First-principles data

At the SevenNet-l3i5+D3(BJ) (machine-learned potential) level, the (010) face of PdCdO3 in Cc (d_slab = 7.1 Å) shows a surface energy σ of 0.56 J/m².

According to DFT-r2SCAN, P substituting for C (next to 3 Nb and 3 Zr) in ZrNb3C4 in R-3m (6.25% P) has an a-axis length of 3.235 Å, a c-axis length of 31.71 Å, a mean dopant–neighbour distance over the 6 closest atoms of 2.452 Å and a relative change in volume per atom of 2.751 %.